DFT results

With r2SCAN, we obtain for the (011) surface of La2Ni2Zn [Immm] (no spin) a specific surface energy of 0.82 J m⁻².